Calculated properties

Crystal	Space group	System	Theory	Result
Y2ZnNiSe5	Cmc21, No. 36	-	r²SCAN+rVV10	net magnetic moment 0.00 μB/atom
Y3B	P6322, No. 182	-	DFT (r2SCAN)	net magnetic moment 0.38 μB/atom
β-Ge3N4	P63/m	-	DD-r²SCANH with spin-orbit coupling	calculated band gap 4.40 eV
CoPd5Si2	Pmc21, No. 26	(100) surface plane	DFT (r2SCAN)	surface energy 1.69 J/m2